Calculated properties

Task: estimate the GGA-PBEsol result for an aluminum atom occupying a gallium lattice site (AlGa) (site 2 of 3) in orthorhombic Sr2Pt3AuGa4 (space group C222) (site fraction 1/12).
Answer: substitutional energy -0.27 eV

Task: estimate the r²SCAN result for the (101) facet of tetragonal WFe5Al4 (space group P4/mmm) (11.3 Å thin film).
Answer: mean nearest-neighbour (NN) spacing 2.482 Å, distance between the top and bottom atomic planes of the slab 11.09 Å and minimum nearest-neighbour distance 2.419 Å

Task: estimate the HSE result for Fe5Co3B8 (space group Pm).
Answer: density of electronic states g(E) within roughly 0.4 eV on either side of the Fermi level 0.235 states/eV per atom, electron spin polarization in an energy window around E_F -24.38 % and highest spin moment of any atom 2.749 μB

Task: estimate the mBEEF result for monoclinic ordered BaAs1.5P1.5 (space group Cm).
Answer: ΔE_f -0.75 eV/atom

Task: estimate the GGA-PBEsol result for a neutral Sc vacancy in ScZrBi (space group I4/mmm) (30-atom cell, from the pure elements).
Answer: E_form 1.75 eV

Q: What does HSE give for a neutral Au vacancy (next to 6 Ag, 3 Au and 3 Sn) in Au3Ag4Sn2 (space group C2/m) (36-atom cell, from the pure elements) (remark: doubtful: it includes the strain energy of another functional's geometry)?
A: The E_form is 0.46 eV.

Task: estimate the HSE result for a neutral Ba vacancy in BaPd2Ga (space group Pmmn) (32-atom cell, from the pure elements) (remark: doubtful: it includes the strain energy of another functional's geometry).
Answer: E_form 3.08 eV

Q: What does GGA-PBEsol give for tetragonal Cd2OSe (space group I-42d)?
A: The Voigt–Reuss–Hill shear modulus is 14.78 GPa, the VRH Young's modulus is 41.59 GPa, the elastic constant C11 is 85.46 GPa, the elastic constant C12 is 68.63 GPa, the elastic constant C13 is 69.79 GPa and the elastic constant C33 is 83.16 GPa.

Q: What does GGA-PBEsol give for a neutral rhodium vacancy defect (VRh) (site 2 of 2) in orthorhombic ordered W0.5Mo0.5Rh (space group Pmm2) (32-site supercell)?
A: The density of electronic states g(E) within roughly 0.4 eV on either side of the Fermi level is 0.797 states/eV per atom.

Task: estimate the HSE06+D3(BJ) result for a bromine atom occupying a selenium lattice site (BrSe) (site 2 of 4) in trigonal In2GaSe2S (space group P3m1) (site fraction 1/16) (remark: doubtful).
Answer: computed widest DOS gap near the Fermi level E_F 0.696 eV, total spin moment per cell 0.500 μB and highest spin moment of any atom 0.031 μB

Task: estimate the HSE result for a copper atom occupying an indium lattice site (CuIn) in corundum-type In2O3 (space group R-3c) (site fraction 1/12).
Answer: substitutional energy 3.97 eV

Task: estimate the HSE result for a (110) film of Fe4PtNi (about 8 Å thick (on the ordered crystal's own axes), with Ru for the outermost Fe) (remark: doubtful).
Answer: electron work function 5.13 eV